Computed values

TaNb2C2 (space group R-3m, #166); r²SCAN; volume 12.9 Å³/atom
Sr3GeO5 (space group I4cm, #108); HSE06; energy of formation -2.58 eV/atom
Cd3BeSe4 (space group P-43m, #215); r²SCAN; electronic permittivity 6.32; lowest optical vibration at Γ 45 cm⁻¹; highest vibration at Γ, with the longitudinal shift 435 cm⁻¹; mean frequency of the polar vibrations 146 cm⁻¹
USe2Br2 (space group P-1, #2); r2SCAN+rVV10; energy of formation -1.31 eV/atom
Ti5Mo3 (space group C2/m); r²SCAN (remark: the magnetic order is undecided); net moment 0.00 μB/atom
Na2PtSe2 (space group Cmc21, #36); r2SCAN+rVV10; net moment 0.00 μB/atom
Sr2Au3Bi (space group Pmmn, #59); r²SCAN; bulk modulus 51 GPa
Co2HfAl (space group Fm-3m); r²SCAN; density 9.83 g/cm³; energy above competing phases -71 meV/atom; cohesive energy 5.42 eV/atom; states at Fermi level 0.23 per eV per atom
LaSc2O4 (space group Cmcm); anisotropic Eliashberg theory in r2SCAN; superconducting temperature by anisotropic Eliashberg theory in r2SCAN, with any correction for spin-orbit coupling 0.2 K
natisite-type Na2TiGeO5; strained cells' levels (r2SCAN, without spin-orbit coupling); holes' deformation potential 2.0 eV
Ti2Tc3 (space group I4/mmm, #139); r2SCAN with the coupling to phonons; Sommerfeld coefficient γ in r2SCAN, with any correction for spin-orbit coupling 5.37 mJ/(mol K²)
Dy5SnSe4 (space group I4/m); r2SCAN+rVV10; density 8.42 g/cm³; energy above competing phases -1 meV/atom; states at Fermi level 0.36 per eV per atom